Computed values

| crystal | system | functional | remark | ΔE_sol for host + monoclinic TaON → doped host + monoclinic HfO₂ [eV per Ta] |
|---|---|---|---|---|
| substrate-free HfO₂ film 6 cation layers thick, cut parallel to the (001) plane of the monoclinic P21/c crystal | Ta,N co-doped 2×1 cell, 1 Ta on Hf and 1 N on O per 53 Å² cell, bare, dopants in the second cation layer | one-shot HSE06 on r²SCAN+rVV10 orbitals and geometries | not checked against measurements | 0.440 |